- SrPt4Sb6 (No. 15): r2SCAN V/N 24.5 Å³ per atom
- Fr2MgF4 (No. 139): r2SCAN V/N 19.5 Å³ per atom
- Ba4AuPSeS (No. 6): PBEsol V/N 34.5 Å³ per atom
- BV2 (P-3m1): r2SCAN V/N 11.3 Å³ per atom
- Rh2Al3 (No. 164): PET-OMat-S (machine-learned potential) V/N 15.6 Å³ per atom
- Sc4Ni8Pt8ZnAu3 (No. 42): PET-OMat-S (machine-learned potential) V/N 15.2 Å³ per atom
- AlB2-type BaGa2: PBEsol V/N 27.8 Å³ per atom
- Y2Ti2Ga2B (No. 12): MACE-MPA-0 (machine-learned potential) V/N 20.0 Å³ per atom